[r2SCAN+rVV10 with HSE06 band edges] rhombohedral BaSnF6(10-10)/cubic Sc4C3(100) stack: valence offset (film less substrate) = -6.91 eV, conduction offset (film less substrate) = -0.13 eV